Compound, Symmetry, Case, Method, Remark, Result
Hf₂LaNaO₆, "I4̄2m, No. 121", -, MACE-MPA-0+D3(BJ) (machine-learned potential), -, atomic volume 13.2 Å3/atom
rh-In₂O₃, -, "+1.5% shear, axes [11̄00] and [0001]", r2SCAN+D3(BJ), doubtful, directionally averaged hole effective mass (harmonic mean) 1.625 m_0